Computed values

Compound  System  Method  Remark  Result
amorphous gallium zinc oxide with an atomic Ga:Zn ratio of 1:2  Zn atom (bonded to 4 O; 2.89 Å from the defect) at interstitial H (charge -1; as H on metal; nearest metals Zn at 1.6 Å, Zn at 2.0 Å, Zn at 2.7 Å, Zn at 2.9 Å and Zn at 3.0 Å)  r2SCAN meta-GGA  such values missed their lab check; a learned potential made the glass; usually not the lowest form at this charge; includes a lasting rearrangement of the glass  C_Q(⁶⁷Zn) 23.1 MHz; EFG tensor asymmetry 0.81
Mn monomer on Re(0001)  -  transition-state theory on RPBE with r2SCAN+rVV10's prefactor  the same calculation in r2SCAN+rVV10 missed its lab check on barriers  jump rate per path along the easiest diffusion direction at 25 °C 5e+10 s⁻¹